DFT results

TiGeO4 [I-4m2], -3% biaxial strain in the (001) plane / HSE06 hybrid DFT / computed direct band gap: 4.462 eV / strain energy: 20.72 meV/atom / ⟨σ_∥⟩ (tension positive): -10.23 GPa
Cd2GaNaSe4 [#82] / HSE06 hybrid DFT / computed direct band gap: 1.944 eV
Mg2BeZnSe4 [I-42m] / mBEEF / computed direct band gap: 3.154 eV
AlVO4 [F-43m] / rSCAN / computed direct band gap: 4.155 eV
Al3As3In2Sb2 [#44] / r2SCAN meta-GGA / computed direct band gap: 0.779 eV
S2Se4Sn3 [#8], biaxially strained by +1% in the (001) plane / DD-r²SCANH / computed direct band gap: 1.722 eV
CaSSeSr [#160] / HSE06 hybrid DFT / computed direct band gap: 3.892 eV
Al2GaInSb4 [#38] / HSE06 hybrid DFT / computed direct band gap: 0.795 eV
AsMg2P3Sn2 [#5] / HISS / computed direct band gap: 2.386 eV / direction-averaged hole mass m_h (harmonic mean): 0.323 m₀ / shear modulus (VRH average): 31.25 GPa / Young's modulus (Voigt–Reuss–Hill average): 80.81 GPa / Voigt-Reuss-Hill Poisson ratio ν_VRH: 0.293 / longitudinal acoustic velocity (polycrystalline average): 5.346 km/s
Cd4MgSe3Te2 [#1], in the MgZn4Te2Se3 lattice / HSE06 hybrid DFT / computed direct band gap: 2.223 eV
Hg3MgSeTe3 [#160], in the MgCd3SeTe3 lattice / r2SCAN meta-GGA (remark: doubtful: the gap is so narrow that the bands may be crossed or inverted) / computed direct band gap: 0.054 eV
Al3As2InP2 [#115], +2% [110] uniaxial strain / DD-RSH-CAM / computed direct band gap: 1.985 eV
Mg3AsBr3 [Pm] / HSE06 hybrid DFT / computed direct band gap: 2.422 eV
HfSnPtSe6 [R3] / HSEsol / computed direct band gap: 1.794 eV
Hf2S2Se4Sn [#156] / TASK / computed direct band gap: 2.154 eV
S2Te [#5], biaxially strained by +1.2% in the (100) plane / r²SCAN+D3(BJ) / computed direct band gap: 1.550 eV
BCu2GaSe4 [#82] / DFT (PBEsol) / computed direct band gap: 0.912 eV
CaLa2O6Ti [#12] / r2SCAN meta-GGA / computed direct band gap: 3.778 eV
MgCu2SiSe4 [Pmn21], +4.5% shear strain between [010] and [100] / optB88-vdW / computed direct band gap: 0.753 eV
Al2In2P3Sb [#38] / HISS / computed direct band gap: 1.622 eV
BClSe [#38], +1% [010] uniaxial strain / r²SCAN+D3(BJ) / computed direct band gap: 2.280 eV
Al2Ga4P5Sb [#156] / HSE06 hybrid DFT / computed direct band gap: 0.421 eV / direction-averaged hole mass m_h (harmonic mean): 0.272 m₀ / shear modulus (VRH average): 48.81 GPa / Young's modulus (Voigt–Reuss–Hill average): 121.7 GPa / c11: 150.1 GPa / c12: 48.71 GPa
GaO4Ta [#65] / HSE06 hybrid DFT / computed direct band gap: 3.576 eV / direction-averaged hole mass m_h (harmonic mean): 1.684 m₀
HfIn2MgO6 [#146], -3% [11-20] uniaxial strain / HSE06 hybrid DFT / computed direct band gap: 4.258 eV / strain energy: 6.987 meV/atom / σ (uniaxial, tension positive): -6.004 GPa
ScGaO3 [R-3] / HSE06 hybrid DFT / computed direct band gap: 6.288 eV
Ru3SnTi2 [#164] / HISS+SOC / computed direct band gap: 1.781 eV
Ge2S8SiSn [#81] / r2SCAN meta-GGA / computed direct band gap: 2.902 eV
Ga3Al2BAs6 [P3m1], -0.8% biaxial strain in the (0001) plane / DFT-LDA (remark: doubtful: the gap is so narrow that the bands may be crossed or inverted) / computed direct band gap: 0.134 eV
B7NP6 [#119], -3.6% [001] uniaxial strain / DFT-LDA / computed direct band gap: 0.346 eV
BiIrTe [#29] / optB88-vdW / computed direct band gap: 0.658 eV
O3SrZr [#62], under biaxial strain of +2% in the (001) plane, other dimensions fixed / HSE06 hybrid DFT / computed direct band gap: 5.183 eV
O4PbZn3 [#115] / r²SCAN0 / computed direct band gap: 3.134 eV